First-principles data

r²SCAN run on MgRuZn4 in Immm finished: average Bader charge of Mg = 1.59 e, average Bader charge of Ru = -0.86 e, average Bader charge of Zn = -0.18 e
r²SCAN run on MnFe2InC in C2/m finished: average Bader charge of Mn = 0.69 e, average Bader charge of Fe = 0.46 e, average Bader charge of In = -0.06 e, average Bader charge of C = -1.56 e
r2SCAN+rVV10 run on Rb2K2HgP2 in R-3m finished: average Bader charge of Rb = 0.73 e, average Bader charge of K = 0.76 e, average Bader charge of Hg = -0.36 e, average Bader charge of P = -1.31 e
r2SCAN+rVV10 run on RbAs2S4 in P-1 finished: average Bader charge of Rb = 0.83 e, average Bader charge of As = 0.89 e, average Bader charge of S = -0.65 e
r²SCAN run on Bi2AmO4Br in P4/mmm finished: average Bader charge of Bi = 1.86 e, average Bader charge of Am = 2.13 e, average Bader charge of O = -1.28 e, average Bader charge of Br = -0.72 e
r²SCAN run on CaYF5 in C2/c finished: average Bader charge of Ca = 1.73 e, average Bader charge of Y = 2.39 e, average Bader charge of F = -0.82 e
r²SCAN run on Ca2PdAs2 in C2/m finished: average Bader charge of Ca = 1.42 e, average Bader charge of Pd = -0.74 e, average Bader charge of As = -1.05 e
r²SCAN run on Tl2Ag2F7 in Cmmm finished: average Bader charge of Tl = 1.72 e, average Bader charge of Ag = 0.76 e, average Bader charge of F = -0.71 e
r2SCAN+U run on Na4Ni7(PO4)6 in Cm finished: average Bader charge of Na = 0.91 e, average Bader charge of Ni = 1.40 e, average Bader charge of P = 3.86 e, average Bader charge of O = -1.52 e
r²SCAN run on YZrRu4 in F-43m finished: average Bader charge of Y = 1.62 e, average Bader charge of Zr = 1.57 e, average Bader charge of Ru = -0.80 e
r²SCAN run on V4Ni2C in Fd-3m finished: average Bader charge of V = 1.02 e, average Bader charge of Ni = -1.07 e, average Bader charge of C = -1.94 e
r2SCAN+rVV10 run on Cs2NpPu2S6 in C2/m finished: average Bader charge of Cs = 0.82 e, average Bader charge of Np = 2.02 e, average Bader charge of Pu = 1.83 e, average Bader charge of S = -1.22 e
r2SCAN+rVV10 run on C14H12N2O in P-1 finished: average Bader charge of C = 0.21 e, average Bader charge of H = 0.06 e, average Bader charge of O = -1.14 e, average Bader charge of N = -1.27 e
r²SCAN run on Cr2Fe5 in I4/mmm finished: average Bader charge of Cr = 0.19 e, average Bader charge of Fe = -0.08 e
r2SCAN+rVV10 run on SrMgSnCl6 in P42nm finished: average Bader charge of Sr = 1.64 e, average Bader charge of Mg = 1.75 e, average Bader charge of Sn = 1.38 e, average Bader charge of Cl = -0.79 e
r²SCAN run on Ni2Zn3Ge in Fd-3m finished: average Bader charge of Ni = -0.35 e, average Bader charge of Zn = 0.25 e, average Bader charge of Ge = -0.03 e
r²SCAN run on CaAu6Al4 in P-6m2 finished: average Bader charge of Ca = 1.46 e, average Bader charge of Au = -1.41 e, average Bader charge of Al = 1.75 e
r²SCAN run on ScPdZnGa in F-43m finished: average Bader charge of Sc = 1.46 e, average Bader charge of Pd = -1.00 e, average Bader charge of Zn = -0.14 e, average Bader charge of Ga = -0.32 e
r2SCAN+rVV10 run on Y4GeTe2Se in P2/m finished: average Bader charge of Y = 1.70 e, average Bader charge of Ge = -2.23 e, average Bader charge of Te = -1.46 e, average Bader charge of Se = -1.64 e
r²SCAN run on Sc3MgZr2 in P4/mmm finished: average Bader charge of Sc = 1.00 e, average Bader charge of Mg = -0.56 e, average Bader charge of Zr = -1.22 e
r²SCAN run on Fe5Sn in P-3m1 finished: average Bader charge of Fe = 0.02 e, average Bader charge of Sn = -0.09 e
r²SCAN run on La2TaNbN5 in Cmc21 finished: average Bader charge of La = 1.84 e, average Bader charge of Ta = 2.33 e, average Bader charge of Nb = 2.26 e, average Bader charge of N = -1.65 e
r2SCAN+rVV10 run on Na2BiAuCl6 in P1 finished: average Bader charge of Na = 0.89 e, average Bader charge of Bi = 1.73 e, average Bader charge of Au = 0.35 e, average Bader charge of Cl = -0.64 e
r²SCAN run on Ti2Se3 in P21/m finished: average Bader charge of Ti = 1.57 e, average Bader charge of Se = -1.05 e
r2SCAN+U run on strontium manganese trioxide in Pm-3m finished: average Bader charge of Sr = 1.62 e, average Bader charge of Mn = 2.03 e, average Bader charge of O = -1.22 e
r²SCAN run on Sr2AgAu4Zn3 in P-4m2 finished: average Bader charge of Sr = 1.47 e, average Bader charge of Ag = -0.14 e, average Bader charge of Au = -0.92 e, average Bader charge of Zn = 0.30 e
r²SCAN run on Na2SiH6 in Fm-3m finished: average Bader charge of Na = 0.89 e, average Bader charge of Si = 2.83 e, average Bader charge of H = -0.77 e
r²SCAN run on Ba3RhAg2 in Pnma finished: average Bader charge of Ba = 1.10 e, average Bader charge of Rh = -1.21 e, average Bader charge of Ag = -1.04 e
r2SCAN+U run on Fe2O(CO3)2 in P321 finished: average Bader charge of Fe = 1.91 e, average Bader charge of C = 2.40 e, average Bader charge of O = -1.23 e
r²SCAN run on Y2Pt4InGa3 in P-4m2 finished: average Bader charge of Y = 1.86 e, average Bader charge of Pt = -1.33 e, average Bader charge of In = 0.49 e, average Bader charge of Ga = 0.37 e
r²SCAN run on EuRuRhGe2 in I-4m2 finished: average Bader charge of Eu = 1.42 e, average Bader charge of Ru = -0.51 e, average Bader charge of Rh = -0.67 e, average Bader charge of Ge = -0.12 e
r²SCAN run on Mn4Cu2Ga2N in P4/mmm finished: average Bader charge of Mn = 0.71 e, average Bader charge of Cu = -0.31 e, average Bader charge of Ga = -0.27 e, average Bader charge of N = -1.67 e